DFT results

With DD-PBE0, we obtain for hydrogen interstitial (H_i) in low-density amorphous InGaZnO4, density 5.53 g/cc (168-atom supercell, sample 3, E_F at the CBM, referenced to ½H2) (remark: a learned potential made the glass; the activation energy is too high, to judge by measurements; the highest saddle's energy is only estimated) a lowest formation energy plus long-range migration barrier (charge +1) of 0.87 eV.